First-principles data

formula  space group  theory  result
Mn2CSb  P63/mmc  PET-OMat-S (machine-learned potential)  modulus of rigidity (Hill average) 34.24 GPa; modulus of elasticity (Hill average) 93.21 GPa; c11 192.7 GPa; c12 93.98 GPa; c13 66.87 GPa; c33 171.7 GPa
FrKNaSb  P-3m1  r2SCAN  average electron effective mass 0.14 m0